DFT results

Calculations on the elementary step Ta(HBr)(NH2)Br3(ad) → Ta(NH2)Br3(ad) + HBr(ad) on ε-TaN(10-11) terminated by N atoms with rev-vdW-DF2 (remark: this method missed its lab check; no saddle was found on the path) yield a barrier along the proposed path, relative to the adsorbed reactant of 0.06 eV.
Calculations on CO on W(110) (1.14 nm² cell) with r²SCAN+rVV10//rev-vdW-DF2 (remark: a forced packing, past saturation) yield a ΔE_ads per adsorbate (mean, 17.6 nm^-2, negative = exothermic) of -1.25 eV.